Calculated properties

monoclinic HfO₂, nearest-neighbor Hᵢ–Ti_Hf pair, lowest-energy configuration for each charge state by DD-r2SCAN (remark: the pair may not be bound; not checked against measurements) → transition level above valence band (0/-2) 4.87 eV, pressure coefficient of the transition level's height above the valence band (0/-2) 20 meV/GPa, pressure coefficient of the transition level's depth below the conduction band (0/-2) -12 meV/GPa
4H-SiC, nearest-neighbor P_C–F_C pair, lowest-energy configuration for each charge state by DD-r2SCAN (remark: not checked against measurements) → transition level above valence band (+2/+1) 2.54 eV, pressure coefficient of the transition level's height above the valence band (+2/+1) 11 meV/GPa, pressure coefficient of the transition level's depth below the conduction band (+2/+1) -8 meV/GPa